Simulation summary

- Ti2Ni2Sn (P42/mnm, tetragonal): DFT (r2SCAN) mean on-site interatomic force constant (IFC) for Ti 123 N/m, mean on-site interatomic force constant (IFC) for Ni 130 N/m, mean on-site interatomic force constant (IFC) for Sn 147 N/m
- Ca2CrNbO6 (P21/c, monoclinic), Cr 2p3/2: r2SCAN+U core-electron binding energy (CEBE) measured from the VB top 577.41 eV
- Cs2GeS4 (C2/m), at 300 K: r2SCAN+rVV10 lattice thermal conductivity along the a axis 0.74 W/m-K, lattice contribution to the b-axis thermal conductivity 0.78 W/m-K, lattice thermal conductivity along the c axis 0.63 W/m-K
- Li3FeN2 (Ibam, orthorhombic): DFT (r2SCAN) magnetic moment 0.0 μ_B/atom
- TaNbO5 (Cc, monoclinic), negative charge carriers (e⁻): HSE06+SOC absolute Seebeck coefficient S(T = 600 K) at doping level N = 1e+18 cm⁻³ -642 uV/K, absolute Seebeck coefficient S(T = 600 K) at doping level N = 1e+19 cm⁻³ -444 uV/K, absolute Seebeck coefficient S(T = 600 K) at doping level N = 1e+20 cm⁻³ -253 uV/K, absolute Seebeck coefficient S(T = 600 K) at doping level N = 1e+21 cm⁻³ -102 uV/K
- Sr2BiVO6 (Cmc21, orthorhombic), negative charge carriers (e⁻): r2SCAN+SOC absolute Seebeck coefficient S(T = 300 K) at doping level N = 1e+18 cm⁻³ -611 uV/K, absolute Seebeck coefficient S(T = 300 K) at doping level N = 1e+19 cm⁻³ -413 uV/K, absolute Seebeck coefficient S(T = 300 K) at doping level N = 1e+20 cm⁻³ -216 uV/K, absolute Seebeck coefficient S(T = 300 K) at doping level N = 1e+21 cm⁻³ -31 uV/K
- InAlSe2 (I4/mcm, tetragonal): r2SCAN+rVV10 E_form -0.8 eV per atom
- Y3Mg3Pt2Cu (P-62m): DFT (r2SCAN) unscreened plasma energy ħω_pl 3.8 eV, Fermi-surface rms of the electron group velocity 0.41 ×10⁶ m/s, sum of the spin-up and spin-down DOS at the Fermi energy 0.72 per eV per atom, electron–phonon coupling constant λ 0.45, transport e-ph coupling strength (λ_tr) 0.44, phonon energy at which the cumulative transport electron-phonon coupling reaches half its total 12 meV
- Al4Sb3As (P-43m): r2SCAN+SOC (remark: The undoped crystal's own electrons and holes change the coefficient by 10 μV/K or more up to 10¹⁸ per cm³ at 900 K, and the second set's often at heavier doping and lower temperature too. Those values hang on the gap, and on giving electrons and holes the same relaxation time. r2SCAN usually makes a gap too narrow. HSE06 gives these bands a gap of 1.23 eV) intrinsic Seebeck coefficient at 600 K with DOS scattering -742 uV/K, intrinsic Seebeck coefficient at 900 K with DOS scattering -471 uV/K
- ZnMnGa4Se8 (P-4): r2SCAN+rVV10 rms thermal displacement of Se atoms parallel to c at 298 K 0.102 angstrom, root mean square atomic displacement (Se, ⊥ c, 298 K) 0.101 angstrom
- Y2BeO4 (Pnma, orthorhombic), at 300 kelvin: DFT (r2SCAN) median MFP of heat-carrying phonons 24 nm, median v_g of heat-carrying phonons 3.1 km s⁻¹, median relaxation time of heat-carrying phonons 6.0 ps
- SrNiTeO6 (P312, trigonal), at 600 kelvin: r2SCAN+U a-axis κ_ph within one 100 nm crystallite 4.8 W/m-K, κ_L along b in a single 100 nm grain 4.8 W/m-K, lattice contribution to the thermal conductivity along c within one grain of size 100 nm 2.2 W/m-K